First-principles data

## VPdAu (Ama2)
r²SCAN results
formation enthalpy: -0.26 eV atom⁻¹

## hexagonal Ag3SbO3 (P-62m, No. 189)
r2SCAN+rVV10 results
formation enthalpy: -0.80 eV atom⁻¹

## monoclinic NaBeNi4Al6O18 (P2_1/m, No. 11)
r²SCAN results
formation enthalpy: -2.27 eV atom⁻¹

## GaGe3N5 (Pm)
r²SCAN results
formation enthalpy: -0.23 eV atom⁻¹

## tetragonal HfWRu (I4mm, No. 107)
r²SCAN results
formation enthalpy: -0.14 eV atom⁻¹

## monoclinic Hf3N (P2_1/m, No. 11)
r²SCAN results
formation enthalpy: -1.01 eV atom⁻¹

## MnSnVO6 (Pbcn)
r2SCAN+U+rVV10 results
formation enthalpy: -2.09 eV atom⁻¹

## rhombohedral Mg6Ti8N7 (R-3m, No. 166)
r²SCAN results
formation enthalpy: -1.30 eV atom⁻¹